DFT results

β-Si₃N₄, starting from the P63 structure by PBEsol → energy relative to the P63/m structure 0.00 meV/atom